Calculated properties

1. In7As3Sb4 (space group Cm), neutral In vacancy defect (site 6 of 7), simulation box of 42 atoms: DFT (r2SCAN) average displacement of first-nearest-neighbor atoms away from the defect site -0.453 angstrom, displacement d_max of the most displaced host atom 0.477 angstrom
2. Ti6Al2N (space group P-3m1), Zn at the Al position, sublattice concentration 1/6: optB88-vdW (remark: doubtful: it includes the strain energy of another functional's geometry) substitution energy E_sub 0.63 eV
3. BiCrS3 (space group P-1), Pb at the Bi position, sublattice concentration 1/6: DFT (r2SCAN) (remark: doubtful: the moment doesn't fit the electron count, so bands are partly filled on this k-mesh) total spin moment per cell 17.32 μB, max. atomic spin moment m_s 2.945 μB
4. Pd2NiF8(100) surface (space group C2/m), 4.5-Å-thick slab: hybrid DFT (HSE06) (remark: not the ground state; doubtful) magnetic moment 0.18 μB/atom